DFT results

At the ωB97X-D3(BJ) level, the reactant complex of the gas-phase protolysis WO2(CH3O)Cl + CH3OH → WO2(CH3O)2 + HCl (singlet) shows a d(H–Cl) for the bond formed by the reaction of 2.62 angstrom and a MBO of the H–Cl bond that forms in the reaction of 0.00.
According to ωB97X-D3(BJ), the activated complex in the gas-phase protolytic reaction between Mo(NH2)2Cl3 and NH3 that yields Mo(NH2)3Cl2 and HCl (on the doublet potential energy surface) has a length of the developing hydrogen–chlorine bond of 1.50 angstrom and a Mayer bond order of the incipient H···Cl bond of 0.62.